formula, space group, theory, result
monoclinic Ra₂HOAt, "C2/m, no. 12", r2SCAN+rVV10, mean Bader effective charge QB of Ra 1.49 e; mean Bader effective charge QB of O -1.49 e; mean Bader effective charge QB of H -0.72 e; mean Bader effective charge QB of At -0.78 e
La8RhIrPt2, P2/m, r2SCAN, mean Bader effective charge QB of La 1.14 e; mean Bader effective charge QB of Rh -2.19 e; mean Bader effective charge QB of Ir -2.42 e; mean Bader effective charge QB of Pt -2.26 e
orthorhombic FeOTe, "Pmma, no. 51", r2SCAN+rVV10, mean Bader effective charge QB of Fe 1.42 e; mean Bader effective charge QB of O -1.29 e; mean Bader effective charge QB of Te -0.14 e
tetragonal intermetallic Ca₂PtIn₈, "P4/mmm, no. 123", r2SCAN, mean Bader effective charge QB of Ca 1.29 e; mean Bader effective charge QB of Pt -1.35 e; mean Bader effective charge QB of In -0.15 e
monoclinic silver lead gallium fluoride Ag₂PbGaF₈, "P2/m, no. 10", r2SCAN, mean Bader effective charge QB of Ag 1.06 e; mean Bader effective charge QB of Pb 1.63 e; mean Bader effective charge QB of Ga 2.19 e; mean Bader effective charge QB of F -0.74 e
GaSnBrCl4, C2/m, r2SCAN+rVV10, mean Bader effective charge QB of Ga 1.65 e; mean Bader effective charge QB of Sn 1.28 e; mean Bader effective charge QB of Br -0.53 e; mean Bader effective charge QB of Cl -0.60 e
tetragonal yttrium rhodium gallium germanide Y₂Rh₄Ga₃Ge, "P-4m2, no. 115", r2SCAN, mean Bader effective charge QB of Y 1.83 e; mean Bader effective charge QB of Rh -1.08 e; mean Bader effective charge QB of Ga 0.22 e; mean Bader effective charge QB of Ge 0.02 e
rhombohedral CeHO, "R-3m, no. 166", r2SCAN, mean Bader effective charge QB of Ce 2.03 e; mean Bader effective charge QB of O -1.35 e; mean Bader effective charge QB of H -0.68 e
monoclinic Sr₃Ca₅Mn₇FeO₂₄, "Cm, no. 8", r2SCAN+U, mean Bader effective charge QB of Sr 1.61 e; mean Bader effective charge QB of Ca 1.62 e; mean Bader effective charge QB of Mn 2.02 e; mean Bader effective charge QB of Fe 1.98 e; mean Bader effective charge QB of O -1.21 e
orthorhombic strontium manganese niobium nitride SrMnNb₂N₄, "Cmcm, no. 63", r2SCAN, mean Bader effective charge QB of Sr 1.45 e; mean Bader effective charge QB of Mn 1.12 e; mean Bader effective charge QB of Nb 2.05 e; mean Bader effective charge QB of N -1.67 e
monoclinic bis(hydrazine)manganese(II) chloride (MnN₄H₈Cl₂), "C2/m, no. 12", r2SCAN+rVV10, mean Bader effective charge QB of Mn 1.45 e; mean Bader effective charge QB of N -0.82 e; mean Bader effective charge QB of H 0.42 e; mean Bader effective charge QB of Cl -0.77 e
triclinic C₁₁H₇Br₂N₅O₆, "P-1, no. 2", r2SCAN+rVV10, mean Bader effective charge QB of C 0.48 e; mean Bader effective charge QB of H 0.32 e; mean Bader effective charge QB of O -0.73 e; mean Bader effective charge QB of N -0.63 e; mean Bader effective charge QB of Br -0.03 e
monoclinic Rb₂YGaSi₄O₁₂, "C2/c, no. 15", r2SCAN, mean Bader effective charge QB of Rb 0.89 e; mean Bader effective charge QB of Y 2.33 e; mean Bader effective charge QB of Ga 2.00 e; mean Bader effective charge QB of Si 3.33 e; mean Bader effective charge QB of O -1.62 e
LaZn2Al3, P6/mmm, r2SCAN, mean Bader effective charge QB of La 1.35 e; mean Bader effective charge QB of Zn -1.14 e; mean Bader effective charge QB of Al 0.31 e
CuGaCl4, Pna21, r2SCAN, mean Bader effective charge QB of Cu 0.67 e; mean Bader effective charge QB of Ga 1.64 e; mean Bader effective charge QB of Cl -0.58 e
tetragonal nickel aluminum antimonide Ni₉Al₂Sb, "P4/mmm, no. 123", r2SCAN, mean Bader effective charge QB of Ni -0.49 e; mean Bader effective charge QB of Al 2.02 e; mean Bader effective charge QB of Sb 0.37 e
orthorhombic RbAg(HF₂)₂, "I222, no. 23", r2SCAN, mean Bader effective charge QB of Rb 0.91 e; mean Bader effective charge QB of Ag 0.78 e; mean Bader effective charge QB of H 0.73 e; mean Bader effective charge QB of F -0.79 e
tetragonal intermetallic SrCa₂Zn, "P4mm, no. 99", r2SCAN, mean Bader effective charge QB of Sr 1.08 e; mean Bader effective charge QB of Ca 0.41 e; mean Bader effective charge QB of Zn -1.91 e
monoclinic potassium bismuth magnesium selenide KBiMgSe₃, "P2₁/m, no. 11", r2SCAN+rVV10, mean Bader effective charge QB of K 0.83 e; mean Bader effective charge QB of Bi 1.14 e; mean Bader effective charge QB of Mg 1.63 e; mean Bader effective charge QB of Se -1.20 e
triclinic ZnSnP₂O₇, "P-1, no. 2", r2SCAN, mean Bader effective charge QB of Zn 1.42 e; mean Bader effective charge QB of Sn 1.57 e; mean Bader effective charge QB of P 3.88 e; mean Bader effective charge QB of O -1.53 e
orthorhombic indium telluride In₅Te, "Cmmm, no. 65", r2SCAN, mean Bader effective charge QB of In 0.14 e; mean Bader effective charge QB of Te -0.72 e
monoclinic cesium magnesium hydride Cs₂Mg₃H₈, "C2/m, no. 12", r2SCAN, mean Bader effective charge QB of Cs 0.80 e; mean Bader effective charge QB of Mg 1.67 e; mean Bader effective charge QB of H -0.82 e
tetragonal intermetallic Ba₂CaPd₃Bi₄, "P-4m2, no. 115", r2SCAN+rVV10, mean Bader effective charge QB of Ba 1.28 e; mean Bader effective charge QB of Ca 1.34 e; mean Bader effective charge QB of Pd -0.69 e; mean Bader effective charge QB of Bi -0.46 e
monoclinic MnP₄O₁₁, "P2₁/c, no. 14", r2SCAN+U, mean Bader effective charge QB of Mn 1.67 e; mean Bader effective charge QB of P 3.87 e; mean Bader effective charge QB of O -1.56 e